MACE-MPA-0 (machine-learned potential) run on Cs2PdI6 in I4/mmm, No. 139, -1% biaxial strain parallel to (001) (remark: without LO-TO splitting) finished: highest zone-center phonon = 197 cm⁻¹